{"formula": "P21/c monoclinic phase of Hf₀.₂₅Zr₀.₇₅O₂ with Y dopants at 12.5% of cation sites and charge-neutralizing O vacancies at 3.12% of sites", "case": "stress-free, one quasi-random Zr21Hf7Y4O62 cell", "xc": "r²SCAN+rVV10", "remark": "not checked against measurements", "shortest pseudocubic lattice parameter [Å]": 5.169, "median of the three pseudocubic lattice parameters [Å]": 5.226, "length of the longest pseudocubic cell edge [Å]": 5.320}
{"formula": "tetragonal (P42/nmc) Hf0.5Zr0.5O2 with Ga on 6.25% of the cation sites and compensating vacancies on 1.56% of the O sites", "case": "clamped to the polar phase's (111) plane at +1% biaxial strain, in its own lowest orientation, one quasi-random Hf15Zr15Ga2O63 cell", "xc": "r²SCAN+rVV10", "remark": "not checked against measurements; the tetragonal cell is distorted, and is tetragonal only on average", "shortest pseudocubic lattice parameter [Å]": 5.067, "median of the three pseudocubic lattice parameters [Å]": 5.076, "length of the longest pseudocubic cell edge [Å]": 5.198}
{"formula": "tetragonal (P42/nmc) ZrO₂ supercell with 6.25 Y atoms per 100 cation sites and 1.56 compensating vacancies per 100 O sites, with the dopants filling consecutive cation planes stacked along [001] of the polar phase", "case": "stress-free, Zr30Y2O63 cell", "xc": "r²SCAN+rVV10", "shortest pseudocubic lattice parameter [Å]": 5.097, "median of the three pseudocubic lattice parameters [Å]": 5.101, "length of the longest pseudocubic cell edge [Å]": 5.185}
{"formula": "ZrO₂ (polar orthorhombic Pca2₁) doped with Sc on 6.25% of the cation sublattice and charge-balanced by vacancies on 1.56% of O sites", "case": "clamped to the polar phase's (111) plane at +3% biaxial strain, in its own lowest orientation, one quasi-random Zr30Sc2O63 cell", "xc": "DFT (LDA)", "remark": "not checked against measurements; the best-oriented polar phase is strongly distorted", "shortest pseudocubic lattice parameter [Å]": 5.073, "median of the three pseudocubic lattice parameters [Å]": 5.090, "length of the longest pseudocubic cell edge [Å]": 5.253}
{"formula": "P21/c monoclinic phase of ZrO₂ with Zn dopants at 9.38% of cation sites and charge-neutralizing O vacancies at 4.69% of sites", "case": "stress-free, one quasi-random Zr29Zn3O61 cell", "xc": "DFT (PBEsol)", "remark": "not checked against measurements", "shortest pseudocubic lattice parameter [Å]": 5.142, "median of the three pseudocubic lattice parameters [Å]": 5.157, "length of the longest pseudocubic cell edge [Å]": 5.298}
{"formula": "P21/c monoclinic phase of HfO₂ with Cd dopants at 9.38% of cation sites and charge-neutralizing O vacancies at 4.69% of sites", "case": "stress-free, one quasi-random Hf29Cd3O61 cell", "xc": "DFT (PBEsol)", "remark": "not checked against measurements", "shortest pseudocubic lattice parameter [Å]": 5.121, "median of the three pseudocubic lattice parameters [Å]": 5.170, "length of the longest pseudocubic cell edge [Å]": 5.294}
{"formula": "6.25 cat.% Si-doped HfO₂ in the antipolar o-phase (Pbca) with the dopant atoms progressively filling adjoining cation layers perpendicular to the b direction of the ferroelectric cell", "case": "stress-free, Hf30Si2O64 cell", "xc": "DFT (PBEsol)", "remark": "not checked against measurements", "shortest pseudocubic lattice parameter [Å]": 4.978, "median of the three pseudocubic lattice parameters [Å]": 5.038, "length of the longest pseudocubic cell edge [Å]": 5.183}
{"formula": "(Al, F)-codoped HfO₂ in the antipolar Pbca structure (3.12% cation and 1.56% anion substitution, respectively)", "case": "stress-free, one quasi-random Hf31AlO63F cell", "xc": "DFT (LDA)", "remark": "not checked against measurements", "shortest pseudocubic lattice parameter [Å]": 4.940, "median of the three pseudocubic lattice parameters [Å]": 4.995, "length of the longest pseudocubic cell edge [Å]": 5.169}
{"formula": "Al-Ta co-doped Pbcn Hf₀.₅Zr₀.₅O₂ (3.12 cat.% Al, 3.12 cat.% Ta)", "case": "stress-free, one quasi-random Hf15Zr15AlTaO64 cell", "xc": "DFT (r2SCAN)", "remark": "not checked against measurements", "shortest pseudocubic lattice parameter [Å]": 4.925, "median of the three pseudocubic lattice parameters [Å]": 5.206, "length of the longest pseudocubic cell edge [Å]": 5.708}
{"formula": "Pbca Hf₀.₅Zr₀.₅O₂ doped with 6.25% Sc on the cation sublattice, with 1.56% charge-compensating plus 3.12% uncompensated vacancies on the O sublattice", "case": "stress-free, one quasi-random Hf15Zr15Sc2O61 cell", "xc": "DFT (r2SCAN)", "remark": "not checked against measurements", "shortest pseudocubic lattice parameter [Å]": 5.033, "median of the three pseudocubic lattice parameters [Å]": 5.068, "length of the longest pseudocubic cell edge [Å]": 5.240}
{"formula": "antipolar orthorhombic (Pbca) ZrO2 with Ga on 3.12% of the cation sites and F on 1.56% of the anion sites", "case": "stress-free, one quasi-random Zr31GaO63F cell", "xc": "r²SCAN+rVV10", "remark": "not checked against measurements", "shortest pseudocubic lattice parameter [Å]": 5.027, "median of the three pseudocubic lattice parameters [Å]": 5.081, "length of the longest pseudocubic cell edge [Å]": 5.255}
{"formula": "P42/nmc-phase Hf₀.₅Zr₀.₅O₂ with 1.56% O-site vacancies left uncompensated", "case": "clamped to the polar phase's (111) plane at +2% biaxial strain, in its own lowest orientation, one quasi-random Hf16Zr16O63 cell", "xc": "r²SCAN+rVV10", "remark": "not checked against measurements; the tetragonal cell is distorted, and is tetragonal only on average", "shortest pseudocubic lattice parameter [Å]": 5.092, "median of the three pseudocubic lattice parameters [Å]": 5.095, "length of the longest pseudocubic cell edge [Å]": 5.235}
{"formula": "P21/c monoclinic phase of HfO₂ with Sr dopants at 6.25% of cation sites and charge-neutralizing O vacancies at 3.12% of sites", "case": "stress-free, one quasi-random Hf30Sr2O62 cell", "xc": "DFT (PBEsol)", "remark": "not checked against measurements", "shortest pseudocubic lattice parameter [Å]": 5.134, "median of the three pseudocubic lattice parameters [Å]": 5.183, "length of the longest pseudocubic cell edge [Å]": 5.313}
{"formula": "charge-compensated La-doped tetragonal ZrO₂ (P42/nmc) with La on 6.25% of cation sites and vacancies on 1.56% of O sites", "case": "clamped to the polar phase's (001) plane at 0% biaxial strain, in its own lowest orientation, one quasi-random Zr30La2O63 cell", "xc": "r²SCAN+rVV10", "remark": "not checked against measurements", "shortest pseudocubic lattice parameter [Å]": 5.087, "median of the three pseudocubic lattice parameters [Å]": 5.117, "length of the longest pseudocubic cell edge [Å]": 5.300}
{"formula": "Hf₀.₅Zr₀.₅O₂ in the orthorhombic Pbcn structure with 3.12% Be on the cation sublattice and 1.56% charge-compensating vacancies on the O sublattice", "case": "stress-free, one quasi-random Zr16Hf15BeO63 cell", "xc": "r²SCAN+rVV10", "remark": "not checked against measurements", "shortest pseudocubic lattice parameter [Å]": 4.988, "median of the three pseudocubic lattice parameters [Å]": 5.180, "length of the longest pseudocubic cell edge [Å]": 5.624}
{"formula": "tetragonal (P42/nmc) Hf0.5Zr0.5O2 with Gd on 12.5% of the cation sites, Ce on 6.25% of the cation sites and compensating vacancies on 3.12% of the O sites", "case": "stress-free, one quasi-random Hf13Zr13Gd4Ce2O62 cell", "xc": "DFT (r2SCAN)", "remark": "not checked against measurements; the tetragonal cell is distorted, and is tetragonal only on average; nearer to cubic than to tetragonal", "shortest pseudocubic lattice parameter [Å]": 5.156, "median of the three pseudocubic lattice parameters [Å]": 5.175, "length of the longest pseudocubic cell edge [Å]": 5.178}
{"formula": "charge-compensated Al-doped tetragonal Hf₀.₅Zr₀.₅O₂ (P42/nmc) with Al on 12.5% of cation sites and vacancies on 3.12% of O sites", "case": "clamped to the polar phase's (111) plane at +2% biaxial strain, in its own lowest orientation, one quasi-random Hf14Zr14Al4O62 cell", "xc": "r²SCAN+rVV10", "remark": "not checked against measurements; the tetragonal cell is distorted, and is tetragonal only on average", "shortest pseudocubic lattice parameter [Å]": 5.059, "median of the three pseudocubic lattice parameters [Å]": 5.082, "length of the longest pseudocubic cell edge [Å]": 5.212}
{"formula": "non-polar orthorhombic (Pbcn) HfO2 with Ce on 6.25% of the cation sites", "case": "clamped to the polar phase's (111) plane at +2% biaxial strain, in its own lowest orientation, one quasi-random Hf30Ce2O64 cell", "xc": "DFT (PBEsol)", "remark": "not checked against measurements", "shortest pseudocubic lattice parameter [Å]": 5.030, "median of the three pseudocubic lattice parameters [Å]": 5.210, "length of the longest pseudocubic cell edge [Å]": 5.532}
{"formula": "P21/c-phase HfO₂ with 12.5% of the cation sites taken by Nb and 6.25% of the anion sites taken by N", "case": "stress-free, one quasi-random Hf28Nb4O60N4 cell", "xc": "DFT (LDA)", "remark": "not checked against measurements", "shortest pseudocubic lattice parameter [Å]": 5.035, "median of the three pseudocubic lattice parameters [Å]": 5.120, "length of the longest pseudocubic cell edge [Å]": 5.217}
{"formula": "antipolar orthorhombic (Pbca) HfO2 with Ti on 6.25% of the cation sites", "case": "clamped to the polar phase's (001) plane at +3% biaxial strain, in its own lowest orientation, one quasi-random Hf30Ti2O64 cell", "xc": "DFT (r2SCAN)", "remark": "not checked against measurements", "shortest pseudocubic lattice parameter [Å]": 4.873, "median of the three pseudocubic lattice parameters [Å]": 5.161, "length of the longest pseudocubic cell edge [Å]": 5.399}
{"formula": "Y-Ta co-doped m-ZrO₂ (P21/c), 6.25 cat% Y and 6.25 cat% Ta", "case": "clamped to the polar phase's (001) plane at 0% biaxial strain, in its own lowest orientation, one quasi-random Zr28Y2Ta2O64 cell", "xc": "DFT (LDA)", "remark": "not checked against measurements", "shortest pseudocubic lattice parameter [Å]": 5.024, "median of the three pseudocubic lattice parameters [Å]": 5.216, "length of the longest pseudocubic cell edge [Å]": 5.237}
{"formula": "Te-doped monoclinic Hf₀.₅Zr₀.₅O₂ (P21/c) with 6.25% of cation sites substituted", "case": "stress-free, one quasi-random Hf15Zr15Te2O64 cell", "xc": "DFT (r2SCAN)", "remark": "not checked against measurements", "shortest pseudocubic lattice parameter [Å]": 5.157, "median of the three pseudocubic lattice parameters [Å]": 5.205, "length of the longest pseudocubic cell edge [Å]": 5.347}
{"formula": "tetragonal (P42/nmc) Hf0.5Zr0.5O2 with Gd on 6.25% of the cation sites and compensating vacancies on 1.56% of the O sites", "case": "clamped to the polar phase's (001) plane at +3% biaxial strain, in its own lowest orientation, one quasi-random Hf15Zr15Gd2O63 cell", "xc": "DFT (LDA)", "remark": "not checked against measurements; the tetragonal cell is distorted, and is tetragonal only on average", "shortest pseudocubic lattice parameter [Å]": 4.967, "median of the three pseudocubic lattice parameters [Å]": 5.166, "length of the longest pseudocubic cell edge [Å]": 5.369}
{"formula": "tetragonal (P42/nmc) HfO2", "case": "clamped to the polar phase's (111) plane at -3% biaxial strain, in its own lowest orientation", "xc": "DFT (r2SCAN)", "remark": "not checked against measurements; the tetragonal cell is distorted, and is tetragonal only on average", "shortest pseudocubic lattice parameter [Å]": 5.134, "median of the three pseudocubic lattice parameters [Å]": 5.147, "length of the longest pseudocubic cell edge [Å]": 5.412}